First-principles data

formula	case	theory	remark	result
amorphous HfO2 surface bearing 6.7 OH groups per nm²	tris(cyclopentadienyl)lanthanum adsorbed on a full inhibitor layer of aniline (bound by aniline + OH* → C6H6N* + H2O; 4.2 per nm²), supercell area of 1.19 nm²	transition-state theory on optB88-vdW//r²SCAN+rVV10	not checked against measurements; one patch of a glass that a learned potential made; with estimated vibrations	Arrhenius activation energy of molecular desorption (250 °C) 1.02 eV; log10 of the rate constant of molecular desorption in s⁻¹ (150 °C) 5.4; log10 of the rate constant of molecular desorption in s⁻¹ (250 °C) 7.8; log10 of the rate constant of molecular desorption in s⁻¹ (350 °C) 9.3
clean (100)-oriented TiN surface	Mo(CO)6 adsorbed on a full inhibitor layer of HCOOH (bound by HCOOH → CHO2* + ½ H2; 5.6 per nm²), 1.78 nm² supercell, gas pressure 10 Pa	transition-state theory on rev-vdW-DF2//r²SCAN+rVV10	not checked against measurements; its electronic state is in doubt; with estimated vibrations	log10 of the equilibrium fractional coverage by the intact molecule, ignoring reactions (250 °C) -11.1